Simulation summary

At the HSE06 + SOC level, the junction between Ga0.875Al0.125Sb and CdSe, strained to Ga0.875Al0.125Sb (110) shows a band offset VBM(Al₀.₁₂₅Ga₀.₈₇₅Sb) − VBM(CdSe) of 1.454 eV, a calculated energy gap of Ga0.875Al0.125Sb of 0.711 eV and a calculated energy gap of CdSe of 1.387 eV.